LaPtGe2 (P21/m) by HSE => density of states within about 0.4 eV of the Fermi level 0.288 states/eV per atom
RhCs2F4Cl2 (I4/mmm), neutral chlorine interstitial, 36-atom simulation cell, with respect to the elemental phases by PET-OMat-S+D3(BJ) (machine-learned potential) => formation energy 0.46 eV
TiNbWAl intermetallic (F-43m), (110) slab, film thickness 4.5 Å by DFT-LDA => density of states within about 0.2 eV of the Fermi level 1.131 states/eV per atom
ordered InSe0.5S0.5 (Pmn2_1), ultrathin sheet, N = 3 layers by r²SCAN+D3(BJ)-ATM+SOC => calculated smallest direct gap 1.438 eV